Calculated properties

ZnGaN2 (P-3m1); DFT (r2SCAN); volume: 13 Å^3/atom
GaTi4O8 (Cm); r2SCAN+U; calculated band gap: 0.0 eV
tetragonal Br<sub>2</sub>Co (No. 137); r2SCAN+U; formation energy per atom: -0.7 eV per atom [expt.: Br2Co (P-3m1): formation enthalpy -55 kcal/mol (298 K)]
szomolnokite (FeSO<sub>4</sub>·H<sub>2</sub>O); r2SCAN+U; shear modulus of elasticity: 25 GPa; Young's modulus: 64 GPa
monoclinic F<sub>8</sub>SrY<sub>2</sub> (No. 12); r2SCAN+rVV10; shear modulus of elasticity: 29 GPa; Young's modulus: 78 GPa
(010)-oriented orthorhombic Rh<sub>3</sub>Si<sub>4</sub>Zr<sub>2</sub> surface (No. 64); DFT (r2SCAN); γ<sub>surf</sub>: 2.0 J/m2
Sc3BSe6 (P1); r2SCAN+rVV10; formation energy per atom: -1.5 eV per atom
trigonal GaSi<sub>5</sub> (No. 164); DFT (r2SCAN); volume: 20 Å^3/atom
Sc4BN5 (Cc); DFT (r2SCAN); theoretical density: 4.00 g/cm^3; energy above the convex hull of competing phases: 40 meV atom⁻¹; atomization energy per atom: 6.60 eV per atom
rock-salt ZnO (Fm-3m); DFT-PBEsol; shear modulus of elasticity: 69 GPa; Young's modulus: 186 GPa [expt.: ZnO (P63mc): shear modulus 47 GPa, Young's modulus 123.5 GPa (ceramic, pore-free)]
PbNi2TiO6 (R3); r2SCAN+U; shear modulus of elasticity: 74 GPa; Young's modulus: 196 GPa
B-Ta2O5 (C2/c); r2SCAN+rVV10; formation energy per atom: -3.1 eV per atom [expt.: Ta2O5 (β, orthorhombic): formation enthalpy -2047.3 kJ/mol]
triclinic Cu<sub>2</sub>Li<sub>2</sub>O<sub>3</sub> (No. 2); r2SCAN+U; volume: 10 Å^3/atom
Th2FeC2 (I4/mmm); DFT (r2SCAN); shear modulus of elasticity: 72 GPa; Young's modulus: 183 GPa
(001)-oriented tetragonal AlFe<sub>2</sub>Ir<sub>4</sub>Zn surface (No. 123); DFT (r2SCAN); γ<sub>surf</sub>: 2.7 J/m2
Co1 Fe1 Ge2 (C2/m); DFT (r2SCAN); theoretical density: 8.02 g/cm^3; energy above the convex hull of competing phases: 130 meV atom⁻¹; atomization energy per atom: 4.27 eV per atom; DOS at E<sub>F</sub>: 0.42 per eV per atom
triclinic (C<sub>2</sub>H<sub>5</sub>ON)(As<sub>4</sub>O<sub>6</sub>) (No. 2); r2SCAN+D4; theoretical density: 2.87 g/cm^3
(010)-oriented orthorhombic N<sub>3</sub>O<sub>2</sub>TaTi<sub>2</sub> surface (No. 63); DFT (r2SCAN); IP: 6.3 eV
orthorhombic AlBNa<sub>2</sub>O<sub>4</sub> (No. 33); DFT (r2SCAN); volume: 12 Å^3/atom
AlZr2Se6 (Pm); r2SCAN+rVV10; volume: 26 Å^3/atom
cubic PbSn<sub>3</sub>Te<sub>4</sub> (No. 221); r2SCAN+rVV10 (remark: without spin-orbit coupling); calculated band gap: 0.1 eV
CaAgBi (Pnma), (013) surface; r2SCAN+rVV10; γ<sub>surf</sub>: 0.8 J/m2
trigonal CPt<sub>3</sub> (No. 147); DFT (r2SCAN); calculated band gap: 0.0 eV
orthorhombic SiSn<sub>5</sub> (No. 28); DFT (r2SCAN); volume: 33 Å^3/atom
rhombohedral Ir<sub>2</sub>O<sub>7</sub>Si (No. 166); r2SCAN+rVV10; formation energy per atom: -1.2 eV per atom
monoclinic NiS<sub>6</sub>Sb<sub>2</sub>Sn (No. 4); r2SCAN+rVV10; largest local moment: 1.38 μB; μ<sub>0M</sub>: 0.00 T; energy gain of the FM state over the most stable alternative spin configuration: -21 meV per magnetic atom
monoclinic La<sub>2</sub>O<sub>5</sub>Ti (No. 11); r2SCAN+U; theoretical density: 5.36 g/cm^3 [expt.: La2O5Ti (Pnma): density 5500 kg/m³]
tetragonal GaKSe<sub>2</sub> (No. 119); r2SCAN+rVV10; calculated minimum vertical gap between the valence and conduction bands: 1.69 eV
Fe4Ge3Si (R3), (10-11) surface; DFT (r2SCAN); γ<sub>surf</sub>: 1.3 J/m2
orthorhombic AsMg<sub>2</sub>N<sub>3</sub> (No. 36); hybrid DFT (HSE06); calculated minimum vertical gap between the valence and conduction bands: 4.22 eV; calculated E<sub>g</sub>^SOC: 4.10 eV
Ni3Si2O5(OH)4 (P31m); r2SCAN+U; shear modulus of elasticity: 33 GPa; Young's modulus: 86 GPa
(110)-oriented δ-NNb surface; DFT (r2SCAN) (remark: perhaps lowered by a distortion); γ<sub>surf</sub>: 1.8 J/m2